Simulation summary

* CrIrPt2 (P4/mmm): r2SCAN volume 14 Å³ per atom
* MnAsO2At (P21/m): r2SCAN volume 19 Å³ per atom
* CrNi2Pt (P4/mmm): r2SCAN volume 12 Å³ per atom
* wolframite-type NaScW2O8: r2SCAN volume 12 Å³ per atom
* CsAlThTe4 (P21/m): r2SCAN+rVV10 volume 38 Å³ per atom
* V5Si3B (P63/mcm): r2SCAN volume 12 Å³ per atom
* C12H17NO3 (P-1): r2SCAN+rVV10 volume 9 Å³ per atom
* AcPuN2Br (P21/m): r2SCAN volume 24 Å³ per atom
* LaY4Te5 (Immm): r2SCAN+rVV10 volume 30 Å³ per atom
* CrPd3 (I4/mmm): r2SCAN volume 15 Å³ per atom
* MnZn2 (I41/amd): r2SCAN volume 14 Å³ per atom
* VFe2Co (F-43m): r2SCAN volume 12 Å³ per atom
* Mo2Ni3Pt4 (C2/m): r2SCAN volume 14 Å³ per atom
* Fr2TlEuF6 (Fm-3m): r2SCAN volume 23 Å³ per atom
* Ba12Ag5In (Immm): r2SCAN volume 44 Å³ per atom
* CsLiPbSe2 (C2/m): r2SCAN+rVV10 volume 34 Å³ per atom
* K2InNpCl6 (C2/m): r2SCAN+U volume 34 Å³ per atom
* C22H38N2O6S2 (P-1): r2SCAN+rVV10 volume 8 Å³ per atom
* BaSrGdSbO6 (P-1): r2SCAN volume 15 Å³ per atom
* Cs2PaMo3O12 (R-3m): r2SCAN volume 16 Å³ per atom
* HfFeAl4 (Pmma): r2SCAN volume 16 Å³ per atom
* LiCrSnF6 (P312): r2SCAN+U volume 13 Å³ per atom
* Ta3V3C (Fd-3m): r2SCAN volume 14 Å³ per atom
* Ti2Nb3Mo2 (C2/m): r2SCAN volume 17 Å³ per atom
* YbZn2Sb2 (P-3m1): r2SCAN+rVV10 volume 25 Å³ per atom
* La2Rh2Au (P4/mbm): r2SCAN volume 22 Å³ per atom
* CH3ON5 (Cc): r2SCAN+rVV10 volume 9 Å³ per atom
* Fe3Co2Pt3 (Immm): r2SCAN volume 13 Å³ per atom
* Pd5Cu2Bi (I4/mmm): r2SCAN volume 15 Å³ per atom
* Sr3BrCl5 (C2/m): r2SCAN+rVV10 volume 34 Å³ per atom
* Mn4AlSnC2 (P-6m2): r2SCAN volume 12 Å³ per atom
* Fe2Pd9In (P4/mmm): r2SCAN volume 15 Å³ per atom